When CaAgTeF in P4/nmm, No. 129 is calculated with SCAN (remark: doubtful: it includes the strain energy of another functional's geometry), the enthalpy of formation is -2.04 eV per atom.